First-principles data

compound	symmetry	method	computed VBM–CBM gap [eV]
CdSb2Br2	P-3m1	DFT-HSE06	1.31